amorphous Si2N2O (1.7 NH2/nm², 3.4 OH/nm², 3.4 NH/nm²), reaction N-H* + RuO4 → N-RuO3(OH)*, 1.18 nm² slab cell, gas phase at 10 Pa | transition-state theory on rev-vdW-DF2//r2SCAN+rVV10 (remark: this method missed its lab check on sticking probabilities; an electron probably moves on adsorption; its edge-sharing tetrahedra may be unusually reactive; one patch of a glass that a learned potential made; the product can fall back, so it assumes a further step that takes 1 s; the slab has a lower form; with estimated vibrations) | log10(r_net / s⁻¹) per site at 150 °C, competing reactions neglected -18.6 | log10(r_net / s⁻¹) per site at 250 °C, competing reactions neglected -17.5 | log10(r_net / s⁻¹) per site at 350 °C, competing reactions neglected -16.8 | log10(r_net / s⁻¹) per site at 450 °C, competing reactions neglected -16.3
a-Al2O3 with OH coverage of 7.2 nm⁻², surface Al atom (bonded to 4 O; 3.0 Å below the adsorbate-free surface's top heavy atom) beside reacted Hf(NEtMe)4 (turned into C12H33HfN4 (with H from the slab, on O)), surface coverage 0.45 nm⁻² | PBEsol ΔSCF on r2SCAN+rVV10 geometries (remark: its lab check passed, but had no case like this; one small patch, and a learned potential made the glass; the surface is metastable, as it has a lower form; its calibration, in a metal, may not carry over; other products may be lower) | Al 2p3/2 core-level binding energy (CLBE, from the surface's pre-adsorption vacuum level, aligned to one measured peak) 79.08 eV
gaseous CH3CCl3, name: 1,1,1-trichloroethane | binary-encounter-Bethe (BEB) theory on Hartree-Fock orbitals with an ωB97M-V threshold (remark: not checked against measurements) | total electron impact ionisation cross-section at 12 eV 0.0970 Å² | total electron impact ionisation cross-section at 15 eV 1.32 Å² | total electron impact ionisation cross-section at 20 eV 4.32 Å² | total electron impact ionisation cross-section at 30 eV 8.80 Å² | total electron impact ionisation cross-section at 50 eV 12.6 Å² | total electron impact ionisation cross-section at 70 eV 13.4 Å²
α-quartz SiO2 (space group P3221), Se(O) | HSE06 (remark: a charge may not be stable; the carriers may be the host's own) | most positive stable charge state 2 e | lower limit of the stable charge states -2 e
gas-phase reaction IrF6 + N2H4 → Ir(NH2NH)F5 + HF | ωB97M-V on a saddle from the learned potential OrbMol-v2 (remark: not checked against measurements; DFT didn't confirm this saddle; strong spin-orbit coupling is left out) | transition-state electronic energy relative to the separated reactants (doublet path, step 2 of 2) -90.0 kJ/mol
Si0.5Ge0.5(100)-(2×1), with one H on each dimer atom, reaction Ge-H* + SiH2Cl2 → Ge-Cl* + SiH3Cl, 1.22 nm² cell | ωB97M-V//r2SCAN+rVV10 with a CCSD(T) cluster correction (remark: r2SCAN+rVV10 missed its lab check on barriers; one random arrangement of the alloy) | ETS relative to the separated reactants 1.28 eV
reduced-density amorphous InGaZnO4 (ρ = 4.75 g cm⁻³), Ga atom (bonded to 4 O at 1.81 to 1.92 Å), non-defective cell, melt-quench realization 1 | r2SCAN (remark: such values missed their lab check; a learned potential made the glass; the sign means little, as η is near 1) | ⁷¹Ga quadrupolar coupling constant C_Q 17.4 MHz | ηQ 0.97
gaseous CoF(NH2), name: amidofluorocobalt | ωB97X-D3(BJ) | ZPE 0.716 eV | harmonic frequency of the softest vibrational mode 136 cm⁻¹ | highest vibrational frequency in the harmonic approximation 3668 cm⁻¹
gaseous NbF4(OH2), name: aquatetrafluoroniobium | ωB97M-V//ωB97X-D3(BJ) (remark: not checked against measurements) | adiabatic electron affinity EA_ad (anion fragments into a weakly bound complex) 1.37 eV
layered hexagonal (held flat) AlN with Mg on 16.7% of the cation sites and Ta on 8.33% of the cation sites, clamped to the wurtzite phase's (0001) plane at -1% biaxial strain, one quasi-random Al36Mg8Ta4N48 cell | r2SCAN (remark: not checked against measurements) | unit-cell edge length a 3.152 Å | c 4.503 Å
reaction ring-C6* → chain-C6* on Al3Ti(110), chain-C6: a chain of bare carbon atoms, ring-C6: a ring of bare carbon atoms | non-spin-polarized r2SCAN+rVV10//rev-vdW-DF2 in VASP (remark: the same calculation in rev-vdW-DF2 missed its lab check; these minima needn't be the lowest) | forward barrier height from the neighboring reactant-side minimum to the saddle point 0.791 eV | reverse Ea from the product-side minimum next to the TS 0.217 eV
polar orthorhombic (Pca21) HfO2 with Sr on 3.12% of the cation sites and compensating vacancies on 1.56% of the O sites, (001) film at +1% biaxial strain, one quasi-random Hf31SrO63 cell | PBEsol (remark: not checked against measurements) | calculated bandgap energy (counting any defect levels) 3.64 eV